{"compound": "a free-standing (101) film of 8 cation layers cut from polar orthorhombic (Pca21) HfO2", "system": "polar axis c, with 5 H2O taken up on each face per 36 Å² cell", "method": "one-shot HSE06 on r2SCAN+rVV10 orbitals and geometries", "remark": "not checked against measurements; includes the effect of the field from its faces' net charge; it may have no barrier to the lower form; only metastable", "excess energy per surface area (mean of both faces, relative to the crystal and free H2O at 0 K) [J/m²]": -0.380, "energy relative to the bulk monoclinic (P21/c) phase and free H2O at 0 K [meV per cation]": -36.2}
{"compound": "freestanding ZrO2 membrane with (001) faces and 6 cation layers, derived from the tetragonal P42/nmc polymorph", "system": "reference cell for hkl: 3.6 × 3.6 × 5.2 Å, adsorbate loading per face: 3 H2O per 26 Å²", "method": "one-shot HSE06 on r2SCAN+rVV10 orbitals and geometries", "remark": "not checked against measurements; the film left that phase as it relaxed, and what it became depends on the search", "excess energy per surface area (mean of both faces, relative to the crystal and free H2O at 0 K) [J/m²]": -0.427, "energy relative to the bulk monoclinic (P21/c) phase and free H2O at 0 K [meV per cation]": -18.2}
{"compound": "slab model of the monoclinic Hf0.5Zr0.5O2 (010) surface (P21/c, free-standing, 4 cation layers)", "system": "alternating Hf and Zr planes, bare surfaces", "method": "r2SCAN on r2SCAN+rVV10 geometries", "remark": "not checked against measurements; the film left that phase as it relaxed, and what it became depends on the search", "excess energy per surface area (mean of both faces, relative to the crystal) [J/m²]": 1.255, "energy relative to the bulk monoclinic (P21/c) phase [meV per cation]": 520.1, "magnitude of the difference between its faces' vacuum levels [eV]": 0.00}